Simulation summary

| Formula | Space group | Case | Theory | Remark | Defect formation enthalpy ΔHf [eV] |
|---|---|---|---|---|---|
| TiIrGe | Pnma, no. 62 | neutral vacancy on the Ti sublattice (VTi), 24-atom cell, from the pure elements | SevenNet-0 (machine-learned potential) | - | 1.88 |
| Mo3Re2S7Te3 | Cm | neutral S-on-Re antisite (site 1 of 2), 30-atom cell, from the pure elements | PET-OMAD-S (machine-learned potential) | doubtful: it includes the strain energy of another functional's geometry | 2.29 |
| NiAuIn4 | P4/mmm, no. 123 | neutral antisite In on the Au sublattice (InAu), 24-atom cell, from the pure elements | HSE06 | doubtful: it includes the strain energy of another functional's geometry | 1.17 |
| Hf3Zr2S6Se4 | P3m1, no. 156 | neutral vacancy on the Hf sublattice (VHf) (next to 6 Se), 45-atom cell, from the pure elements | r²SCAN+rVV10 | doubtful: it includes the strain energy of another functional's geometry | 8.13 |
| Ga8PAs7 | Fmm2 | neutral P-on-As antisite (site 1 of 3), 32-atom cell, from the pure elements | PBEsol | - | -0.14 |
| CuAsO2 | - | neutral vacancy on the Cu sublattice (VCu) in a sheet, 32-atom cell, from the pure elements | r2SCAN | - | 0.32 |
| Cs2PdI2Cl4 | I4/mmm | neutral I-on-Cl antisite, 36-atom cell, from the pure elements | HSE06 | doubtful: it includes the strain energy of another functional's geometry | 0.79 |
| Ba2Pt3PdZn4 | P-4m2, no. 115 | neutral vacancy on the Zn sublattice (VZn) (site 2 of 3), 30-atom cell, from the pure elements | r2SCAN | - | 1.33 |
| Sc3AgAl3Ge2 | P31m | neutral Al vacancy, 27-atom cell, from the pure elements | SOGGA | - | 1.08 |
| AuCuSi | F-43m | neutral Au vacancy, 24-atom cell, from the pure elements | PBEsol | doubtful: the cell's symmetry or starting geometry may have kept it from a lower structure | 1.39 |
| Mo3IrPtAl3 | R3, no. 146 | neutral antisite Ir on the Pt sublattice (IrPt), 32-atom cell, from the pure elements | SCAN+rVV10 | doubtful: it includes the strain energy of another functional's geometry | 0.14 |
| Zr3Ni4Sb2As2 | Fmm2 | neutral As-on-Ni antisite, 33-atom cell, from the pure elements | PBEsol | doubtful: it relaxed to a cell whose proportions differ from the given one's by over 8% | 1.50 |
| Au2GeSb | R-3m, no. 166 | neutral vacancy on the Au sublattice (VAu), 28-atom cell, from the pure elements | PET-MAD-S 1.6 (machine-learned potential) | - | -0.01 |
| Mg5Ta3N8 | R-3m, no. 166 | neutral antisite Mg on the Ta sublattice (MgTa), 32-atom cell, from the pure elements | r²SCAN+rVV10 | - | 2.55 |
| HfPt4S4Se6 | C2/m, no. 12 | neutral vacancy on the Se sublattice (VSe) (site 1 of 3), 30-atom cell, from the pure elements | vdW-DF-C09 | doubtful: it includes the strain energy of another functional's geometry | 2.34 |
| NbW5Mo2 | C2/m, no. 12 | neutral vacancy on the W sublattice (VW) (next to 2 Mo, 1 Nb and 5 W), 24-atom cell, from the pure elements | PET-OMat-S (machine-learned potential) | - | 3.69 |